| Crystal | Symmetry | Method | Result |
|---|---|---|---|
| Ni₄Ti₂HfAs₄ | Pm, monoclinic | r²SCAN | mean Bader charge (Hf) 1.70 e; mean Bader charge (Ti) 1.42 e; mean Bader charge (Ni) -0.20 e; mean Bader charge (As) -0.94 e |
| Nd3Ni6Si2 | Im-3m | r²SCAN | mean Bader charge (Nd) 1.26 e; mean Bader charge (Ni) -0.45 e; mean Bader charge (Si) -0.49 e |
| Bi₂Y₂Sr₂P | I4/mmm, tetragonal | r2SCAN+rVV10 | mean Bader charge (Sr) 1.39 e; mean Bader charge (Y) 1.63 e; mean Bader charge (Bi) -1.95 e; mean Bader charge (P) -2.14 e |
| C₁₆H₁₂Mn₃N₂O₁₆ | P-1, triclinic | r2SCAN+rVV10 | mean Bader charge (N) -1.35 e; mean Bader charge (H) 0.47 e; mean Bader charge (Mn) 1.62 e; mean Bader charge (C) 0.79 e; mean Bader charge (O) -1.28 e |
| AlCuLuLi | F-43m, cubic | r²SCAN | mean Bader charge (Li) 0.82 e; mean Bader charge (Lu) 1.36 e; mean Bader charge (Cu) -1.78 e; mean Bader charge (Al) -0.39 e |
| chalcopyrite CuTlS₂ | I-42d, tetragonal | r²SCAN | mean Bader charge (Tl) 0.87 e; mean Bader charge (Cu) 0.56 e; mean Bader charge (S) -0.72 e |
| C11H18INO | P-1 | r2SCAN+rVV10 | mean Bader charge (C) 0.09 e; mean Bader charge (H) 0.11 e; mean Bader charge (O) -1.17 e; mean Bader charge (N) -1.06 e; mean Bader charge (I) -0.71 e |
| NaLaTiO4 | P4/nmm | r²SCAN | mean Bader charge (Na) 0.89 e; mean Bader charge (La) 2.12 e; mean Bader charge (Ti) 2.26 e; mean Bader charge (O) -1.32 e |
| Au₅Ge₂ | C2/c, monoclinic | r²SCAN | mean Bader charge (Au) -0.24 e; mean Bader charge (Ge) 0.59 e |
| Na₅H₇S₄O₁₈ | P-1, triclinic | r²SCAN | mean Bader charge (Na) 0.91 e; mean Bader charge (H) 0.64 e; mean Bader charge (S) 4.06 e; mean Bader charge (O) -1.40 e |
| Sc6Ga2CO | Fm-3m | r²SCAN | mean Bader charge (Sc) 1.45 e; mean Bader charge (Ga) -2.35 e; mean Bader charge (C) -2.42 e; mean Bader charge (O) -1.59 e |
| Hf3In4 | P4/mbm | r²SCAN | mean Bader charge (Hf) 0.75 e; mean Bader charge (In) -0.57 e |
| In₆Cu₆Zr | Immm, orthorhombic | r²SCAN | mean Bader charge (Zr) 1.29 e; mean Bader charge (Cu) -0.24 e; mean Bader charge (In) 0.03 e |
| La6Au2O | P21/c | r²SCAN | mean Bader charge (La) 0.95 e; mean Bader charge (Au) -2.06 e; mean Bader charge (O) -1.45 e |
| Ga₂MgLa₂ | P4/mbm, tetragonal | r²SCAN | mean Bader charge (La) 1.22 e; mean Bader charge (Mg) 0.81 e; mean Bader charge (Ga) -1.63 e |
| BaZnAm2O5 | I4/mcm | r²SCAN | mean Bader charge (Ba) 1.55 e; mean Bader charge (Zn) 1.21 e; mean Bader charge (Am) 2.00 e; mean Bader charge (O) -1.35 e |
| AlGa₄Ag₃Ba₂ | P-4m2, tetragonal | r²SCAN | mean Bader charge (Ba) 1.25 e; mean Bader charge (Ag) -0.62 e; mean Bader charge (Ga) -0.34 e; mean Bader charge (Al) 0.72 e |
| HfInF₆ | Fm-3m, cubic | r²SCAN | mean Bader charge (In) 1.71 e; mean Bader charge (Hf) 2.92 e; mean Bader charge (F) -0.77 e |
| C₁₈H₁₆FNO₂ | P2₁, monoclinic | r2SCAN+rVV10 | mean Bader charge (C) 0.11 e; mean Bader charge (H) 0.15 e; mean Bader charge (O) -1.28 e; mean Bader charge (N) -1.21 e; mean Bader charge (F) -0.69 e |
| Cu₃SrSi | Imma, orthorhombic | r²SCAN | mean Bader charge (Sr) 1.38 e; mean Bader charge (Cu) -0.35 e; mean Bader charge (Si) -0.34 e |
| CeC₂O₆ | I-42d, tetragonal | r²SCAN | mean Bader charge (Ce) 2.58 e; mean Bader charge (C) 2.42 e; mean Bader charge (O) -1.24 e |
| CeLa₃K₄S₈ | R-3m, rhombohedral | r2SCAN+rVV10 | mean Bader charge (K) 0.81 e; mean Bader charge (La) 1.92 e; mean Bader charge (Ce) 1.89 e; mean Bader charge (S) -1.36 e |
| Ir₅Ta₄Mg | P4/mmm, tetragonal | r²SCAN | mean Bader charge (Mg) 1.60 e; mean Bader charge (Ta) 1.39 e; mean Bader charge (Ir) -1.43 e |
| bøgvadite (Al₄SrBa₂Na₂F₂₀) | - | r²SCAN | mean Bader charge (Na) 0.91 e; mean Bader charge (Ba) 1.77 e; mean Bader charge (Sr) 1.77 e; mean Bader charge (Al) 2.64 e; mean Bader charge (F) -0.88 e |